Zn2In2O5 in R3m by HSE06 => cell volume per atom 13 A^3/atom
FeGeRhRu(110) surface in F-43m, slab: large by r2SCAN => fluorine adsorption energy calculated with the r²SCAN functional -0.75 eV
Hf2ZrSe6 in P-3m1, wavelength: 1550 by HSE06 with independent particles, at long wavelengths => zero-frequency refractive index n(0) from HSE06 bands in the IPA 2.98, long-wavelength birefringence in the independent-particle approximation with HSE06 bands 0.470
Ni7Pt5 in P2 by r2SCAN => maximum local moment m_max 0.99 Bohr magnetons, magnetic polarization J 0.56 T, spin polarization ratio at the Fermi energy (absolute value) 63 %, energy gain of the FM state over the most stable alternative spin configuration 40 meV per magnetic atom